Crystal, Symmetry, Functional, Remark, ΔHf [eV/atom]
AgAuSn8, C222, DFT (PBEsol), -, -0.07
Ti4WC5, R-3m, MACE-MPA-0 (machine-learned potential), -, -0.72
Ti4Si3Ge, P2/m, DFT (PBEsol), -, -0.59
IrPtO4, Cmmm, PW91, doubtful: it includes the strain energy of another functional's geometry, -0.65
Zr6Al2CO, C2/m, DFT (LDA), -, -1.08
WGeTi, C2/m, DFT (PBE), doubtful: it includes the strain energy of another functional's geometry, -0.16
InGaPSb, P3m1, DFT (PBEsol), -, -0.16
Mg10TlAl, C2, DFT (r2SCAN), -, 0.00
PbZnS2, R-3m, RPBE, doubtful: it includes the strain energy of another functional's geometry, -0.42
Mg2CrPO6, Cmcm, PBE+U, -, -2.70
KBiO2, R-3m, DFT (PBE), -, -1.31
Bi2InGaO6, P-6m2, DFT (LDA), -, -1.51
ordered CoNiGe0.5Si1.5, Pm, DFT (PBEsol), -, -0.54
ordered Si0.5Ge0.5, P6_3/mmc, r2SCAN+SOC, doubtful: it includes the strain energy of another functional's geometry, 0.47
ordered Mg0.5Zn0.5Al2Se4, F-43m, MACE-MPA-0 (machine-learned potential), -, -0.89
In2GeSiO7, Cm, DFT (PBE), -, -1.88